At the r2SCAN+rVV10 level, Pm-3m BaZrO3(100) on Pm-3m RuAl(100) (remark: an idealized interface; this method failed its lab check) shows a clamped-ion inverse interface capacitance of -2.0 m²/F and a clamped-ion equivalent oxide thickness change ΔEOT of -0.7 angstrom.

At the r2SCAN+rVV10 level, LaOBr(001) on a Mo(100) substrate (remark: carriers leaked into the film; an idealized interface; this method failed its lab check) shows a clamped-ion inverse interface capacitance of -3.0 m²/F and a clamped-ion equivalent oxide thickness change ΔEOT of -1.0 angstrom.

At the r2SCAN+rVV10 level, MgAl2O4(100) on a VN(100) substrate (remark: an idealized interface; this method failed its lab check) shows a clamped-ion inverse interface capacitance of 0.8 m²/F and a clamped-ion equivalent oxide thickness change ΔEOT of 0.3 angstrom.

At the r2SCAN+rVV10 level, P4/nmm LaOBr(001) on Fm-3m Rh(100) (remark: an idealized interface; this method failed its lab check) shows a clamped-ion inverse interface capacitance of -2.3 m²/F and a clamped-ion equivalent oxide thickness change ΔEOT of -0.8 angstrom.